First-principles data

Ti4Fe3Co2 (P-3m1); r²SCAN; electron occupation of the 3d subshell per titanium atom 2.9; occupied Ti 3d band center relative to the Fermi level -2.25 eV; electron occupation of the 3d subshell per iron atom 6.8; occupied Fe 3d band center relative to the Fermi level -2.40 eV; electron occupation of the 3d subshell per cobalt atom 7.8; occupied Co 3d band center relative to the Fermi level -2.70 eV
LiGa4VO8 (C2/m); r2SCAN+U; formation energy -2.28 eV/atom
Sr2Pt4Sn3Ge (P-4m2), 119Sn Mössbauer parameters; r²SCAN; average isomer shift relative to CaSnO3 or SnO2 1.69 mm/s
Mg2Zn3Ge (R-3m); r²SCAN; formation energy -0.05 eV/atom
AgAu2Sn4 (R-3m); r²SCAN; elastic constant C11 96.9 GPa; elastic constant C12 70.8 GPa; elastic constant C13 57.0 GPa; elastic constant C33 109 GPa; elastic constant C44 17.9 GPa; elastic constant C14 -3.9 GPa
KFeInH6 (P312); r²SCAN; splitting of the top two valence bands 0.05 eV
C11H7Co2N3O7 (P-1); r2SCAN+rVV10; magnetic moment 0.10 μB per atom
Sr2Pd4Zn3Ge (P-4m2); r²SCAN; unsigned quadrupole coupling constant (QCC) of Ge 9.26 MHz; highest-frequency Ge NQR line 1.54 MHz
Tl3Bi2InTe6 (C2/m); r2SCAN+rVV10; electron occupation of the 6s subshell per thallium atom 1.9; barycentre of the filled part of the Tl 6s band referenced to the valence band edge E_v -5.18 eV; electron occupation of the 6p subshell per thallium atom 1.2; electron occupation of the 6s subshell per bismuth atom 2.0; barycentre of the filled part of the Bi 6s band referenced to the valence band edge E_v -10.97 eV; electron occupation of the 6p subshell per bismuth atom 2.6
CeNi2Al5 (Immm); r²SCAN; unscreened plasma energy of the conduction electrons 3.79 eV; lowest principal unscreened plasma frequency 3.51 eV; lowest volume plasmon energy E_p 15.08 eV; fraction of incident sunlight absorbed by an opaque specimen 43 %; VLT (10 nm film) 21 %; energy width ΔE of the hyperbolic window 0.00 eV
CsPb3Br7 (C2/m); r2SCAN+rVV10; distance to the convex hull 44 meV per atom; cohesive energy E_c 3.08 eV/atom; mass per unit volume 5.81 g/cm3; E_form (SOC) -1.144 eV/atom
ZrRuRhPt (Pmmm); r²SCAN; imaginary part of the interband dielectric function at 3 eV 26; imaginary part of the interband dielectric function at 5 eV 12
olivine-type CaYGaO4 (Pnma); r²SCAN; Ga-site V_zz -5.89 ×10²¹ V/m²; η of the EFG at Ga 0.17; unsigned quadrupole coupling constant (QCC) of Ga 24.4 MHz; highest-frequency Ga NQR line 12.2 MHz
Na4PaU3N8 (R-3m); r²SCAN; size of the spin moment per uranium atom with spin-orbit interaction included 0.83 μB; net μ_spin (SOC) 0.91 μB per formula unit
Bi2Cu(SeO3)4 (P21/c); r²SCAN; magnetic moment 0.00 μB per atom
La3CoIn3Si2 (P-62m); r²SCAN; formation energy -0.59 eV/atom